First-principles data

formula & symmetry & case & method & remark & electron effective mass m* [m₀] \\
\hline
AlAsInP & R3m & -1% biaxial strain in the (0001) plane & DFT-r2SCAN & - & 0.32 \\
InGa3Al2N6 & Pm & +2% uniaxial strain along [010] & DFT-PBEsol & - & 0.18 \\
ClH$_2$Na$_2$Sb & Pm & - & GLLB-SC & - & 0.27 \\
Pb2GaNbO6 & P4/mmm & +1% biaxial strain in the (100) plane & DFT-PBEsol & doubtful & 0.41 \\
GeO$_6$Sn$_2$Zn & R3 & - & vdW-DF-C09 & - & 0.46 \\
Al$_2$AsGa$_4$P$_5$ & Cm & +2% biaxial strain in the (001) plane, other dimensions held & DFT-r2SCAN & - & 0.24 \\
GeIn$_2$O$_7$Si & Cm & +1.5% uniaxial strain along [100], other dimensions held & PBE+D3(BJ) & - & 0.29 \\
O$_9$Pb$_3$SnTi$_2$ & Cm & - & DFT (LDA) & - & 1.21 \\
BaHf$_2$O$_6$Sr & P4/mmm & +2.4% shear strain between [110] and [001] & rev-vdW-DF2 & doubtful: the result may have an error that comes from the set-up or the analysis & 0.46 \\
AlGa$_2$In$_3$P$_6$ & Cm & +0.75% biaxial strain in the (001) plane & DFT (LDA) & - & 0.11 \\
CdMnTe$_2$ & Cm & +1.5% uniaxial strain along [100] & DFT-PBE & - & 0.15 \\
rhombohedral GeTe & - & -1.5% biaxial strain in the (0001) plane & DFT-PBE & doubtful: the gap is so narrow that the bands may be inverted & 0.08 \\
Cd$_3$MgS$_2$Se$_2$ & P3m1 & - & DFT-r2SCAN & - & 0.16 \\
Cd$_2$HgS$_4$Zn & P3m1 & +1.6% biaxial strain in the (0001) plane & PBE+D3(BJ) & - & 0.09 \\
Ga$_4$In$_4$SSe$_7$ & P3m1 & - & DFT-r2SCAN & - & 0.12 \\
Hf$_2$O$_5$Se$_2$Y$_2$ & I4/mmm & at 4 GPa & DFT-PBEsol & - & 0.55 \\